Computed values

r2SCAN-D4//rev-vdW-DF2 predicts that the vaporization of 1/2 Mo2Cl10(s) as MoCl5(g) (molecular crystal, space group P21/c, Z = 4 in the primitive cell) (remark: the same calculation in rev-vdW-DF2 missed its lab check on differences between like compounds; the crystal's electronic state is unsure) has an E_sub (no ZPE or thermal corrections) of 81.7 kJ/mol and a ΔH_subl at T = 298 K of 77.0 kJ/mol.

r2SCAN+rVV10//rev-vdW-DF2 predicts that the sublimation 1/3 Ni3(hfac)6(s) → NiC10F12H2O4(g) (molecular crystal, space group P21/c, 4 formula units per primitive cell, an ordered model of a disordered crystal) (remark: the same calculation in rev-vdW-DF2 missed its lab check on differences between like compounds) has an E_sub (no ZPE or thermal corrections) of 153.0 kJ/mol and a heat of sublimation at 298 K (approximated as static energy − 2RT) of 148.1 kJ/mol.

r2SCAN-D4//rev-vdW-DF2 predicts that the sublimation Al2(CH2SiMe3)4(OiPr)2(s) → Al2(CH2SiMe3)4(OiPr)2(g) (CH2SiMe3 has SMILES C[Si](C)(C)[CH2-]) (molecular crystal, space group P-1, Z = 2 in the primitive cell, hypothetical structure based on the In analogue) (remark: the same calculation in rev-vdW-DF2 missed its lab check on differences between like compounds) has an E_sub (no ZPE or thermal corrections) of 136.1 kJ/mol, a heat of sublimation at 298 K (approximated as static energy − 2RT) of 131.1 kJ/mol and a change in D4 dispersion energy on sublimation (static, gas minus crystal) of 102.7 kJ/mol.

r2SCAN+rVV10//rev-vdW-DF2 gives solid Ti(C15H39N4Si3)(Me) (C15H39N4Si3 has SMILES C[Si](C)(C)[N-]CCN(CC[N-][Si](C)(C)C)CC[N-][Si](C)(C)C) (molecular crystal, space group Pbca, 8 formula units per primitive cell, hypothetical packing copied from the Zr analogue) (remark: the same calculation in rev-vdW-DF2 missed its lab check on differences between like compounds) an E_sub (no ZPE or thermal corrections) of 121.9 kJ/mol and a heat of sublimation at 298 K (approximated as static energy − 2RT) of 116.9 kJ/mol.

r2SCAN-D4//rev-vdW-DF2 gives solid Co(C17H23)2 (C17H23 has SMILES CC(C)(C)c1c[c-](C(C)(C)C)c2ccccc12) (molecular crystal, space group P21/c, 4 formula units per primitive cell) (remark: the same calculation in rev-vdW-DF2 missed its lab check on differences between like compounds) an E_sub (no ZPE or thermal corrections) of 138.0 kJ/mol, a heat of sublimation at 298 K (approximated as static energy − 2RT) of 133.0 kJ/mol and a change in D4 dispersion energy on sublimation (static, gas minus crystal) of 102.4 kJ/mol.

r2SCAN-D4//rev-vdW-DF2 gives solid Mo(C13H28N3)(NtBu)2Cl (C13H28N3 has SMILES CC(C)N=C([N-]C(C)C)N(C(C)C)C(C)C) (molecular crystal, space group P-1, Z = 2 in the primitive cell, hypothetical structure based on the W analogue) (remark: the same calculation in rev-vdW-DF2 missed its lab check on differences between like compounds) an E_sub (no ZPE or thermal corrections) of 120.6 kJ/mol, a heat of sublimation at 298 K (approximated as static energy − 2RT) of 115.6 kJ/mol and a change in D4 dispersion energy on sublimation (static, gas minus crystal) of 84.3 kJ/mol.

r2SCAN-D4//rev-vdW-DF2 predicts that solid Rh(C12H21Si)(C5H11Si)2 (C12H21Si has SMILES Cc1c(C)c([Si](C)(C)C)[c-](C)c1C, C5H11Si has SMILES [CH-]=C[Si](C)(C)C) (molecules packed in space group P212121, Z(primitive) = 4) (remark: the same calculation in rev-vdW-DF2 missed its lab check on differences between like compounds) has an E_sub (no ZPE or thermal corrections) of 118.6 kJ/mol, a heat of sublimation at 298 K (approximated as static energy − 2RT) of 113.7 kJ/mol and a change in D4 dispersion energy on sublimation (static, gas minus crystal) of 94.2 kJ/mol.

PBE0-D4//rev-vdW-DF2 gives solid Cr(C9H14Si)2 (C9H14Si has SMILES C[Si](C)(C)c1ccccc1) (molecular crystal, space group P212121, 4 formula units per primitive cell) (remark: the same calculation in rev-vdW-DF2 missed its lab check on differences between like compounds) an E_sub (no ZPE or thermal corrections) of 107.8 kJ/mol, a heat of sublimation at 298 K (approximated as static energy − 2RT) of 102.9 kJ/mol and a change in D4 dispersion energy on sublimation (static, gas minus crystal) of 126.0 kJ/mol.